DFT results

compound  symmetry  theory  average volume per atom [A^3/atom]
Fe5Pt3Pd2  #123  r2SCAN  13.8
Pd2Au2Cu  #12  PET-OMAD-S (machine-learned potential)  14.9
In5AlAs2P4  P1  PBEsol  25.2
Ag4Pt5  #139  r2SCAN  16.0